{"compound": "MgNi₂GaH", "space_group": "#123", "method": "DFT (LDA)", "V/N [Å³ per atom]": 10.3}
{"compound": "Mn₃Cr₂Se₆", "space_group": "#164", "method": "r²SCAN+rVV10", "ρ_calc [g/cc]": 5.57, "cohesive energy [eV per atom]": 3.93}
{"compound": "CsGa₂₅Ge₂₃Te₂₄", "space_group": "#146", "method": "r²SCAN+rVV10", "heat of formation [eV per atom]": -0.28}
{"compound": "VN", "space_group": "#194", "method": "DFT (r2SCAN)", "ρ_calc [g/cc]": 6.38, "ΔE vs. competing phases [meV per atom]": 101, "cohesive energy [eV per atom]": 5.98, "D(E_F) [per eV per atom]": 0.31, "experimental value": "VN (Fm-3m): density 6.13 g/cm³ (298 K); VN (NaCl type, Fm-3m): cohesive energy 6.395 eV per atom"}
{"compound": "Hg₂PBrCl", "space_group": "#12", "method": "DFT (r2SCAN)", "V/N [Å³ per atom]": 25.0}
{"compound": "RbLuHfO₄", "space_group": "#160", "method": "HSEsol", "calculated band gap [eV]": 5.47}
{"compound": "Ti₄Ta₅C₈F₂", "space_group": "#164", "method": "r²SCAN+rVV10", "net spin moment [μB per atom]": 0.00}
{"compound": "LiV₃O₆", "space_group": "#1", "method": "r²SCAN+U", "net spin moment [μB per atom]": 0.40}
{"compound": "Bi₃CuTe₄Br₂", "space_group": "#157", "method": "r²SCAN+rVV10", "net spin moment [μB per atom]": 0.00}
{"compound": "NaLiGa₂Te₄", "space_group": "#82", "method": "HSEsol", "heat of formation [eV per atom]": -0.69}
{"compound": "GdAuZn₂", "space_group": "#225", "method": "DFT (r2SCAN)", "V/N [Å³ per atom]": 18.1}
{"compound": "Cr₅Ga₃", "space_group": "#140", "method": "DFT-PBEsol", "V/N [Å³ per atom]": 12.6}
{"compound": "CsRaBiThO₆", "space_group": "#216", "method": "DFT (r2SCAN)", "heat of formation [eV per atom]": -2.46}
{"compound": "CaCo₂", "space_group": "#194", "method": "DFT-PBE", "V/N [Å³ per atom]": 15.7}
{"compound": "Cs2RbInCl6", "space_group": "Fm-3m", "method": "r²SCAN+rVV10", "modulus of elasticity in shear [GPa]": 7, "elastic modulus (E) [GPa]": 18}
{"compound": "SrPb3Se4", "space_group": "Pm-3m", "method": "r²SCAN+rVV10", "V/N [Å³ per atom]": 29.3}
{"compound": "Rb₃Ca₂F₇", "space_group": "#139", "method": "DFT (r2SCAN)", "V/N [Å³ per atom]": 18.8}
{"compound": "niningerite (MgS)", "method": "derived from the RPA on formation and cohesion (on PBEsol's orbitals)", "random-phase approximation (RPA) formation energy E_f normalized per S atom [eV]": -3.43}
{"compound": "LiTaW₂B₆", "space_group": "#2", "method": "DFT-PBE", "ρ_calc [g/cc]": 10.94, "cohesive energy [eV per atom]": 6.86, "D(E_F) [per eV per atom]": 0.19}
{"compound": "CaIr2Zn2", "space_group": "P4/nmm", "method": "DFT (r2SCAN)", "V/N [Å³ per atom]": 17.6}
{"compound": "GdAsO4", "space_group": "Cmcm", "method": "r²SCAN+rVV10", "V/N [Å³ per atom]": 13.4}
{"compound": "MgCrVO₄", "space_group": "#91", "method": "r²SCAN+U", "heat of formation [eV per atom]": -2.66}
{"compound": "Ba₃FeS₅", "space_group": "#174", "method": "r²SCAN+rVV10", "net spin moment [μB per atom]": 0.00}
{"compound": "TaFe", "space_group": "Pm-3m", "method": "DFT (r2SCAN)", "heat of formation [eV per atom]": -0.05}